Calculations on Ag1 Rh1 S4 Sn1 (Imma) with PET-OMAD-S (machine-learned potential) yield an energy of formation of -0.48 eV/atom. Calculations on Zn3Sc2O6 (R3m) with PBEsol yield an energy of formation of -2.37 eV/atom.